Calculated properties

Within PET-OMat-S (machine-learned potential), cubic MnZrF6 (Fm-3m) (+0.5% biaxial strain in the (001) plane) is found to have a volume of 18.2 Å³/atom. CoCN2 (P63/mmc) was studied in rMS-RPBEl, where its volume equals 9.1 Å³/atom.